At the r2SCAN on r2SCAN+rVV10 geometries level, a surface Zr atom (bonded to 6 O and H; 0.9 Å below the adsorbate-free surface's top heavy atom) beside intact adsorbed SiH2Cl2 on pristine monoclinic ZrO$_2$(-111) (adsorbed at an areal density of 0.75/nm²) (remark: at best metastable, as a reacted form is lower) shows a Bader charge on Zr in the ground state of 2.62 e and a Bader charge on Zr in the core-hole state, including the charge of the hole of 2.62 e.